Simulation summary

With r2SCAN+rVV10, we obtain for Zn(iPr)2 adsorbed on hydroxylated α-Al2O3(0001), with 15.3 bridging OH per nm² (molecular adsorption, coverage 0.73 nm⁻²) (remark: not checked against measurements) an adsorbate binding energy Eb (more negative = stronger binding) of -0.93 eV. With r2SCAN+rVV10, we obtain for Rh (single atom) / free-standing pristine 1L InSe (adatom binding site, substrate supercell of 64 atoms) an ε_HOMO relative to E_vac on the atom's side of -5.76 eV and an energy of the lowest unoccupied state referenced to the atom-side vacuum level of -4.74 eV. Calculations on gaseous ReBr2⁺ (cation of: rhenium dibromide) with ωB97M-V//ωB97X-D3(BJ) yield a multiplicity of the most stable spin state of 5. Calculations on the initial uptake of tetrakis(dimethylamido)molybdenum after the inhibitor bis(dimethylamino)dimethylsilane (100 Pa; a layer with a one-molecule gap in each cell wherever it stays) on bare Mo(110) vs. amorphous Si₃N₄ (4.3 nm⁻² NH₂, 4.3 nm⁻² NH) (at 10 Pa precursor) with transition-state theory on optB88-vdW//r2SCAN+rVV10 (no better than guessing on published processes) (remark: r2SCAN+rVV10 missed its lab check on sticking probabilities; first steps on ideal surfaces, not a film's selectivity; one patch of a glass that a learned potential made; the limits are for a further step that takes 1 s or no time; the reference surface relaxed to a lower form; the slab has a lower form; this approach missed its lab check on selectivity; uptake on Mo(110) is rough) yield a lower bound on log10 of the ratio of uptake rates, Mo(110) to Si₃N₄, at 250 °C of 1.6, a lower bound on log10 of the ratio of uptake rates, Mo(110) to Si₃N₄, at 350 °C of -1.0, an upper limit of the common logarithm of the uptake rate on Mo(110) divided by that on Si₃N₄, 250 °C of 4.2 and an upper limit of the common logarithm of the uptake rate on Mo(110) divided by that on Si₃N₄, 350 °C of 4.6. With PBE0-D3(BJ), we obtain for the gas-phase reaction GeH2F2 → GeH2F + F a bond dissociation energy at 298 K (as an enthalpy) of 523.4 kJ/mol and a ΔS of reaction at T = 298 K and p = 1 bar of 145 J/(mol K). Calculations on the Nb_In defect in bixbyite In₂O₃ [Ia-3] (24d site, 6-fold O coordination, mean distance 2.19 Å) with HSE06 + a hydrogenic model with r2SCAN's band mass (remark: less sure for a partly filled d or f shell; the host's gap may be too narrow) yield an ε(2+/+) − Ev of 2.51 eV, an Ec − ε(2+/+) of 0.10 eV, an ε(+/0) − Ev of 2.58 eV and an Ec − ε(+/0) of 0.03 eV. With HSE06-D3//r2SCAN+rVV10, we obtain for trisilylamine adsorbed on amorphous InGaZnO4 with 6.9 OH per nm² (coverage 0.86 per nm², intact) (remark: not checked against measurements; one small patch, and a learned potential made the glass; the surface is metastable, as it has a lower form; at best metastable, as a reacted form is lower in r2SCAN+rVV10) an adsorbate binding energy Eb (more negative = stronger binding) of -1.03 eV. Calculations on the reaction C3H9OSi* + H2 → C3H10OSi + H* at a full inhibitor layer of (dimethylamino)trimethylsilane (bound by SiMe3(NMe2) + H* → SiC3H9* + C2H7N; 3.0 per nm²) on hydroxylated m-ZrO₂(-111) surface (4.5 bridging OH/nm²) (in-plane cell area 1.33 nm², pressure of the gas 10 Pa) with transition-state theory on r2SCAN+rVV10 (remark: this method missed its lab check on layers' densities and losses; a higher saddle may lie on the way; a lower path may exist) yield an activation energy for reaction out of the adsorbed state from the Arrhenius equation at 250 °C of 1.09 eV, a log10 of the prefactor of the reaction from the adsorbed state in s⁻¹ at 250 °C of 8.7, a log10[k(250 °C)/s⁻¹] for the adsorbed precursor state reacting of -1.9, a log10 of the reverse rate constant in s⁻¹ at 250 °C of 12.0 and a lg of the reactive collision probability at the surface at 250 °C of -17.0. Calculations on Cu adatom on a freestanding 1T-phase HfS₂ monolayer with r2SCAN+rVV10 (remark: depends on the cell's size; not checked against measurements) yield a formation energy for charge state q = 0, with μ_Cu from face-centered cubic Cu of 1.21 eV. Calculations on the reaction of SiCl(CH₃)₃ with HCOOH to form SiCl(CH₃)₂(OCHO) and CH₄ in the gas phase with ωB97M-V//ωB97X-D3(BJ) yield an Eckart transmission coefficient for the highest-energy transition state at 100 °C of 2.6, an Eckart transmission coefficient for the highest-energy transition state at 200 °C of 1.8, an Eckart transmission coefficient for the highest-energy transition state at 300 °C of 1.4 and an Eckart transmission coefficient for the highest-energy transition state at 400 °C of 1.3. With transition-state theory on optB88-vdW//r2SCAN+rVV10, we obtain for tricarbonyl(2,3-dimethylbutadiene)ruthenium adsorbed on a full inhibitor layer of aniline (bound by aniline → C6H6N* + ½ H2; 5.4 per nm²) on clean (111) facet of Cu (in-plane cell area 1.48 nm²) (remark: not checked against measurements; with estimated vibrations) a 150 °C rate constant for desorption as the intact molecule, as log10(k/s⁻¹) of 12.3. With r2SCAN+rVV10, we obtain for Ca-substituted perovskite SrTiO₃ (1 Ca on Sr sites per 8 formula units) (fully relaxed, space group P1) (remark: not checked against measurements) an effective co-ordination number of calcium of 10.4, a maximum calcium offset with respect to its site in the ideal structure of 0.09 Å, a mean distance between titanium and its coordinating neighbours of 1.950 Å, a shortest nearest-neighbour bond length at Ti sites of 1.905 Å, an effective co-ordination number of titanium of 5.9 and a maximum titanium offset with respect to its site in the ideal structure of 0.07 Å. With r2SCAN-D4//ωB97X-D3(BJ), we obtain for the removal of one oxygen atom from an isolated CoOCl molecule to leave CoCl (remark: not checked against measurements) an energy required to break the bond at T = 0 K of 4.79 eV. Calculations on the reaction O-H* + O-SiPh(OMe)2* → (O)2SiPh(OMe)* + MeOH (later ligand exchange; following O-H* + SiPh(OMe)3 → O-SiPh(OMe)2* + MeOH; the grafted Si is bonded to one O of the surface) on amorphous SiO2 with 4.1 OH per nm² (1.45 nm² cell) with RPBE//r2SCAN+rVV10 (remark: not checked against measurements; may be largely strain; one patch of a glass that a learned potential made) yield a net reaction energy to the desorbed, separated products of 0.54 eV, a reaction energy with products still adsorbed of 0.82 eV and a ΔE_des of the gaseous product of -0.29 eV. With r2SCAN on HSE06 geometries, we obtain for O_N-v_N in Si₂N₂O [Cmc2₁] (charge -1, spin 1/2, about C1 symmetry, nucleus: Si with 1 O at 1.65 Å, 2 N at 1.75 to 1.77 Å and 1 Si at 2.25 Å, 2.25 Å from the atom with the most spin) (remark: the isotropic part lacks core polarization) a ²⁹Si a_iso of 24.0 MHz and an anisotropic HF interaction constant b for ²⁹Si (defined by A∥ = a + 2b) of -3.27 MHz. With r2SCAN+rVV10//rev-vdW-DF2, we obtain for the dissociation of adsorbed SiHN(CH₃)₂ into adsorbed N(CH₃)₂ and SiH on Si-terminated C49 TiSi₂(021) (lattice parameters a < c < b) (remark: not checked against measurements) a reaction energy with each species adsorbed separately of -0.48 eV. With r2SCAN+rVV10, we obtain for Al₀.₆₇Sc₀.₃₃N:P (wurtzite, 4.17% of anion sites substituted) (unstressed, disorder represented by a single Al₃₂Sc₁₆P₂N₄₆ quasirandom cell) an ECN(P) of 4.6 and an average bond length lav of P of 2.374 Å. Calculations on an In atom (neighbours O at 2.07, 2.10, 2.12, 2.21 and 2.27 Å; nearest metal Zn at 2.98 Å; 4.36 Å from the defect) at interstitial H (charge 0; as H on metal; nearest metals Zn at 1.7 Å, Zn at 1.8 Å, Zn at 2.9 Å, Zn at 3.2 Å and Zn at 3.2 Å) in amorphous In-Zn oxide (In:Zn = 1:5) with HSE06 on r2SCAN geometries (remark: a learned potential made the glass; this form is never the stable one in HSE06) yield an atomic s spin population ρs in the PAW sphere of -0.001 electrons, a p contribution to the atom's net spin in its projector augmented-wave (PAW) sphere of 0.000 electrons and a d-projected spin population within the atomic PAW sphere of 0.001 electrons. With r2SCAN+rVV10, we obtain for (2,4-dimethylpentadienyl)(ethylcyclopentadienyl)ruthenium adsorbed on a full inhibitor layer of bis(dimethylamino)dimethylsilane (bound by SiMe2(NMe2)2 → SiC6H17N2* + ½ H2; 1.9 per nm²) on clean (0001) facet of Ru (in-plane cell area 1.57 nm²) a minimum interatomic distance between C of the adsorbed molecule and H of the inhibitor layer of 2.63 Å, an elevation of the precursor's Ru above the highest non-hydrogen atom of the undisturbed layer of 1.7 Å and a Bader charge of the adsorbate of 0.00 e. Calculations on the etch step (*N)2(*NH)TiF + HF(g) + H2O(g) → (*N)2TiF2···*NH2 + H2O(g) (HF adding across the Ti-N back bond (to *NH), with H2O as the proton's relay; Ti in place of the reacting Si atom) on β-Si3N4(0001) with 6.0 NH2 and 6.0 NH per nm² (1.50 nm² cell) with r2SCAN+rVV10 (remark: not checked against measurements) yield a co-adsorption energy of the two reactant molecules (negative if bound) of -1.30 eV, a relative energy of the separated products (separated reactants = 0) of -1.05 eV, a reaction energy ΔEr (free reactants to adsorbed products, desorption excluded) of -1.47 eV and an E_des of the gaseous product of 0.43 eV. With r2SCAN+rVV10, we obtain for wurtzite-type GaN with scandium substituted on 50% of the cation sites ((0001) film, +1% biaxial strain, one Ga₂₄Sc₂₄N₄₈ SQS, single-domain) a clamped-ion piezoelectric constant e33 of -0.69 C/m², an internal-strain contribution to the piezoelectric constant e33 of 3.95 C/m² and a clamped-ion elastic stiffness C33 of 309 GPa. With harmonic transition-state theory on rev-vdW-DF2, we obtain for the fragmentation of cyclo[C(CH₂CH₃)(SiI₃)CHCHCHCH] into EtCp and SiI₃ (all species adsorbed) on the (100) plane of delta-phase Ni₂Si (Ni termination, axes ordered b < a < c) (remark: this method missed its lab check on barriers; the path may rise further; only an estimate, as no saddle converged; further bonds break past the saddle) a log10(k1/s⁻¹), forward step, T = 200 °C of 9.5, a log10(k1/s⁻¹), forward step, T = 300 °C of 9.9, a log10(k1/s⁻¹), forward step, T = 400 °C of 10.3, a common logarithm of the rate constant of the back reaction in s⁻¹ per site, at 300 °C and unit coverages of -12.3 and a log10 of the reactive sticking coefficient at 300 °C of 0.0. With r2SCAN on r2SCAN+rVV10 geometries, we obtain for a surface Si atom (bonded to 4 Ni and Si, and to C of the adsorbate; 0.1 Å below the adsorbate-free surface's top heavy atom) beside intact adsorbed W(CO)6 on bare Pnma-NiSi(010) (shortest cell edge along b) (adsorbed at a surface density of 0.89 × 10¹⁴ per cm²) (remark: the thin slab distorts; the surface is metastable, as it has a lower form; a bond of the surface opens) a Si Bader charge (ground state) of 1.04 e and a net Bader charge of the core-ionized silicon atom, core-hole charge included of 0.16 e. With ωB97M-V//r2SCAN+rVV10, we obtain for the ligand transfer F* + SiHCl(CH3)2 → Cl* + SiHF(CH3)2, which hands Cl to a top Mg atom (originally bonded to 5 F) on MgF2(110) (1.58 nm² cell) (remark: r2SCAN+rVV10 missed its lab check on barriers) an activation barrier relative to the adsorbed state of 0.83 eV, a transition-state energy relative to the separated reactants of -0.16 eV and a reverse barrier height referenced to the adsorbed products of 0.47 eV. With RPBE//rev-vdW-DF2, we obtain for PH3 adsorbed on Rh(111) (remark: the same calculation in rev-vdW-DF2 missed its lab check) an adsorption energy ΔE_ads (exothermic negative) of -1.14 eV. With HSE06+D3(BJ)//r2SCAN+rVV10, we obtain for molybdenum cluster (n = 6) on a bare alpha-phase MoO₃(010) substrate (most stable configuration found, no reaction with the surface) (remark: the same calculation in r2SCAN+rVV10 missed its lab check; an atom lies within the surface; a larger cell may hold a lower, longer shape; the program warned about an electronic state) an energy per atom to break the cluster up completely into isolated adatoms on the surface of 0.02 eV, a per-atom atomisation energy of the adsorbed cluster into gas-phase atoms, leaving the clean slab of 4.68 eV and a fragmentation energy, N → 4 + 2 atoms, both fragments adsorbed of -1.07 eV. With HSE06 ΔSCF, we obtain for an In atom (bonded to 5 O at 2.06 to 2.20 Å; 2.6 Å from the defect's centre; 3.2 Å into the amorphous In3GaZn2O8 from the interface) at N on O's site with added H (charge +3; spin moment 1 μB; 1.8 Å into the amorphous In3GaZn2O8 from the interface) in a stack of a-HfO₂-coated a-In₃GaZn₂O₈ (remark: atoms' shifts narrowly missed their lab check; one small model of the interface; the mean of any spin-split line; includes a wider rearrangement of the stack; atoms move off their sites; a lower structure may be missing) an In 3d core-level shift relative to the same atom in the defect-free structure of 0.78 eV. With r2SCAN+rVV10, we obtain for gadolinium and niobium co-doped tetragonal-phase HfO₂ (P42/nmc), at 12.5% and 12.5% of cation sites, respectively (unstressed, disorder represented by a single Hf₂₄Gd₄Nb₄O₆₄ quasirandom cell) a mean Gd charge state from Bader partitioning, positive for electron loss of 2.23 e, a mean Hf charge state from Bader partitioning, positive for electron loss of 2.74 e, a mean Nb charge state from Bader partitioning, positive for electron loss of 2.84 e and a mean O charge state from Bader partitioning, positive for electron loss of -1.34 e. Calculations on a freestanding Hf₀.₅Zr₀.₅O₂ membrane with (100) faces and 6 cation layers, derived from the monoclinic P21/c polymorph (alternating Hf and Zr planes, 1 O per surface per 27 Å² cell replaced by 2 F each) with HSE06 on r2SCAN+rVV10 geometries (remark: this method missed its lab check; the k-mesh can miss a band edge) yield an ionization energy from the bulk VBM at the surface with the higher vacuum level of 9.92 eV and an ionization energy (IE) from the bulk VBM to the lower of the two faces' vacuum levels of 9.79 eV. Calculations on the reaction N2* → 2 N* on Si-terminated hexagonal MoSi2(10-11) with harmonic transition-state theory on rev-vdW-DF2 (remark: this method missed its lab check on barriers) yield a common logarithm of the rate constant of the back reaction in s⁻¹ per site, at 300 °C and unit coverages of -0.6 and a log10 of the reactive sticking coefficient at 300 °C of -8.8. Calculations on an O atom (neighbours Zn at 1.86 Å (which has 4 O), Zn at 1.90 Å (4 O), Zn at 1.92 Å (4 O); 3.65 Å from the defect) at interstitial H (charge -1; as H on metal; nearest metals Zn at 1.7 Å, Zn at 1.7 Å, Zn at 2.5 Å, Zn at 2.7 Å and Zn at 2.8 Å) in amorphous ternary oxide containing indium and zinc in a mole ratio of 1 to 3 with r²SCAN (remark: such values missed their lab check; a learned potential made the glass; usually not the lowest form at this charge) yield a ¹⁷O quadrupole coupling constant (C_Q) of 4.85 MHz and a quadrupolar asymmetry parameter ηQ of 0.23. With PBE0-D3(BJ), we obtain for the gas-phase reaction Si(OH) → Si + OH (remark: not checked against measurements) a bond dissociation energy at 298 K (as an enthalpy) of 483.2 kJ/mol and a ΔS of reaction at T = 298 K and p = 1 bar of 113 J/(mol K).